Simulation summary

crystal, case, theory, carbon-silicon distance in the activated complex (bond being broken) [Å], "magnitude of the imaginary vibrational wavenumber at the saddle point, slab kept rigid [1/cm]", net charge on the adsorbate at the saddle point (Bader partitioning) [e], ZPE difference between transition state and initial state [eV]
reaction vtms* → Si(CH3)3* + CH2CH* on Al/Cu-terminated η2-CuAl(001) (axes b < c < a), "vtms: vinyltrimethylsilane, SiC5H12", rev-vdW-DF2, 2.69, 111, -1.33, -0.03